crystal  symmetry  system  method  remark  result  experimental value
Bi4 O9 Sm2  P2_12_12  spin-restricted  r²SCAN  4f levels left out  calculated direct gap Eg^dir 1.54 eV  -
TiN on nitride planes Al·Al·Ga·Al·Ga·Al·Ga·Al·Ga·Al on GaN at −2% strain, Al in channel plane 6  -  -  Ours   (PBE)  planes in order from the GaN  sheet density 1.42 10¹²/cm²; barrier height (mean) 1.34 eV; buckling of the flattest nitride plane 0.61 Å; electron gas depth 21.4 Å; sub-band splitting 0.331 eV  -
Ca–ZnS–Si(110) junction with 3 atomic planes of ZnS  -  -  PBEsol  -  decimal logarithm of the density of states at the middle of the band gap 13.09 per eV and cm²; work of separation W_sep 1.28 J m⁻²  -
Hf4NS  P-6m2  -  r²SCAN  -  E_form -1.15 eV/atom  -
O6 Sc2 Sr3  R-3c  -  r²SCAN  -  volumetric mass density 4.76 g/cm3; signed distance to the hull of all other phases (positive above) 25 meV atom⁻¹; cohesive energy 6.15 eV/atom  -
H5 La5 Na1 S4  R3m  -  r²SCAN  -  magnetic moment per atom 0.00 μB per atom  -
Ba1 Ni2 Si2  Cmcm  -  r2SCAN+rVV10  -  calculated Eg 0.00 eV  -
F8 Hg1 Mg1 Na4  P2/m  gap: G0W0  the Bethe-Salpeter equation (on r2SCAN's bands)  -  BSE binding energy of the lowest singlet exciton 2.496 eV; energy of the first bright exciton relative to the lowest singlet exciton 1397 meV; E(S1) − E(T1) 478.7 meV  -
Na2HfO3 (sodium hafnate)  C2/c  -  HSE06  -  calculated Eg 6.38 eV  -
CaSiN2  P212121  -  PBEsol  -  magnetic moment per atom 0.00 μB per atom  -
hexagonal germanium selenide  -  -  r2SCAN+rVV10  -  volumetric mass density 5.31 g/cm3; signed distance to the hull of all other phases (positive above) -17 meV atom⁻¹; cohesive energy 3.62 eV/atom  GeSe (Pnma): cohesive energy = 642 kJ/mol (heats of formation); GeSe (orthorhombic, Pnma): density = 5.52 g/cm³
La1 Tc4 Th1  P-3m1  (0001) face  PBE  -  surface energy σ 1.10 J m⁻²  -
EuCuSF  P4/nmm  -  r²SCAN  the magnetic order is undecided  largest local moment 6.72 μB; magnetic polarization J 1.25 T; E(lowest non-FM order) − E(FM) 0.0 meV per magnetic atom  -
Bi1 La1 O3  P4/nmm  -  HSE06  -  calculated direct gap Eg^dir 1.41 eV  -
NaLuO2  C2/c  -  r²SCAN  -  ε(0) 14.6  -
As4 Nb5  I4/m  -  PBE  -  E_form -0.63 eV/atom  -